| Compound | Symmetry | Functional | Remark | Energy of mixing from TiW2NbO8 and TiV2NbO8 in the Pmmm structure [meV/atom] |
|---|---|---|---|---|
| TiVWNbO8 | No. 47 | DFT (PBEsol) | doubtful: the cell and its end members may not have kept one structure | -30.42 |